## monoclinic copper germanium sulfide, +1.5% biaxial strain in the (001) plane, other dimensions held
PET-OMat-S (machine-learned potential) results
min. optical phonon freq. at Γ (imag. as negative): 60.13 cm⁻¹

## monoclinic Rb4RuO4 (C2/m, monoclinic), +1.12% shear strain between [100] and [010]
DFT-PBEsol results
min. optical phonon freq. at Γ (imag. as negative): 73.38 cm⁻¹

## Ba2CoAgC (P4/mmm)
DFT-PBEsol results
min. optical phonon freq. at Γ (imag. as negative): 24.42 cm⁻¹

## trigonal SrAu2AgAl2 (P-3m1, trigonal)
DFT-PBEsol results
min. optical phonon freq. at Γ (imag. as negative): 65.06 cm⁻¹
basal-plane ρe-ph at room temperature: 8.444 μΩ-cm
phonon-limited electrical resistivity ρc at room temperature: 117.2 μΩ-cm
EPC constant λ: 0.359
electron mean free path at room temperature: 14.27 nm